r2SCAN meta-GGA gives KZnCoH$_6$ (P312, trigonal) (at 10 GPa) a hole mass (harmonic mean over directions) of 1.145 m_e.